Q: What does r2SCAN+rVV10 give for a top Sr atom (originally bonded to 7 F) carrying 1 py (py = pyridine) on (111) SrF2 (cell area 1.29 nm²)?
A: The Bader charge of the Sr atom is 1.72 e, the total Bader charge of the ligands is 0.02 e, the outward displacement of the Sr atom is 0.09 Å, the length of the Sr atom's shortest bond to the surface is 2.51 Å and the number of the Sr atom's remaining bonds to the surface is 7.